harmonic transition-state theory on rev-vdW-DF2 gives H abstraction from SiH₄* forming SiH₃* and H* on Mo(110) functionalized with 1.7 acac per nm² (1.75 nm² cell, acac: acetylacetonate) (remark: this method missed its lab check on clean surfaces' barriers; the search may have missed a lower arrangement of the layer; no saddle, as the path falls straight to the products) a decadic logarithm of the reactive sticking coefficient at 300 °C in the absence of blocking by the layer of 0.0.
HSE06 gives the Ti-F pair (TiZr–FO) in baddeleyite (ZrO₂) (charge 0, spin 1/2, on the O site with 3 Zr at a mean 2.09 Å, about C1 symmetry, nucleus: O with 1 Ti at 2.03 Å and 2 Zr at 2.05 to 2.11 Å, 2.03 Å from the atom with the most spin) a net p-electron spin within the atom's projector augmented-wave sphere of -0.001 electrons.
DD-PBE0 on HSE06 geometries predicts that the N-Hf pair (NO–HfY) in cubic Y₂O₃ (charge +1, spin 1/2, on the Y site with 6 O at a mean 2.28 Å, about C1 symmetry, nucleus: N with 1 Hf at 2.14 Å and 3 Y at 2.40 to 2.50 Å, part of the defect and with the most spin) has a ¹⁴N isotropic hyperfine coupling constant of 16.5 MHz, a ¹⁴N anisotropic hyperfine constant b (A∥ = a + 2b) of 36.2 MHz, an e²Qq/h (¹⁴N) of 6.15 MHz and a spin density integrated over the atom's Voronoi cell of 0.857 electrons.
ωB97M-V/SMD//B3LYP-D4 gives acid hydrolysis of the Si–N bond in the silicon nitride cluster model SiF₃-N(SiH₃)₂ by H₃O⁺ in aqueous solution (with 1 more explicit water and 1 M etchant, adduct-forming associative path) (remark: this method missed its lab check; with so few waters the separated reactants lie too high, so the etchant seems too reactive) an E_elec(PC) rel. to isolated reactants of -68.6 kJ/mol.